1T-SiTe2 (P-3m1, no. 164) | r2SCAN+D3(BJ) (remark: doubtful: two programs disagree under rev-vdW-DF2) | length of lattice vector c 6.734 angstrom
CdGa3 (Cmmm), +2% uniaxial strain along [010] | BEEF-vdW | DOS within ~0.2 eV of E_F 0.406 states/eV per atom | avg. Fermi velocity v_F 10.98 10⁵ m/s | uniaxial stress σ (positive in tension) 0.730 GPa
BiTe (F-43m) | HSE12 (remark: doubtful: it includes the strain energy of another functional's geometry) | energy difference ΔE vs. the rock salt (B1) structure 320.0 meV atom⁻¹
KBa2BiO5 (Immm), -1.5% biaxial strain in the (010) plane | SG4 (remark: doubtful) | hole effective mass (harmonic mean over directions) 1.776 m₀
CO2 (P42/mnm, no. 136) | PET-MAD-S 1.6+D3(BJ) (machine-learned potential) | softest optical mode frequency at q = 0 (negative if unstable) 100.0 cm-1
Cd4STe3 (P-43m, no. 215), on the lattice of Hg4STe3 | r²SCAN | mean nearest-neighbour distance 2.700 angstrom | average Cd-site bond length (4 nearest neighbors) 2.784 angstrom
Co8Pt (I4/mmm, no. 139) | EAM (force field) | atomic volume 11.4 Å^3/atom
PdPtTi10 (C2/m, no. 12) | LDA (remark: doubtful: it includes the strain energy of another functional's geometry) | formation energy from the elements -0.27 eV per atom
La4As2SbBi (P2/m), -2.4% uniaxial strain along [100] | PET-OMAD-S (machine-learned potential) | atomic volume 31.7 Å^3/atom
Cu2GaMn (Fm-3m, no. 225), started as Fm-3m | WC | DOS within ~0.2 eV of E_F 0.334 states/eV per atom | avg. Fermi velocity v_F 7.460 10⁵ m/s | spin polarisation near the Fermi level -0.37 % | largest single-site spin moment (m_max) 3.457 μB
Ni2GeSi (P4/nmm) | r²SCAN | atomic volume 12.2 Å^3/atom
C3H5N9 (P-1, no. 2), +2% biaxial strain in the (001) plane | MS-PBEl | calculated electronic band gap 3.65 eV
FeIr3Mn4 (I4/mmm, no. 139) | PBEsol | bulk modulus B 250 GPa
Re3FeCo4 (I4/mmm) | PBEsol+SOC (remark: doubtful) | magnetic moment 0.37 Bohr magnetons per atom
HfO8Zr3 (P1, no. 1) | r²SCAN | electron band mass 1.97 m₀
Hf2Ir3Ni3 (Pmmm), -0.75% biaxial strain in the (010) plane | PBEsol | DOS within ~0.2 eV of E_F 0.817 states/eV per atom | E_strained − E_unstrained 1.968 meV atom⁻¹ | average in-plane stress (σ_xx + σ_yy)/2 (tensile > 0) -2.955 GPa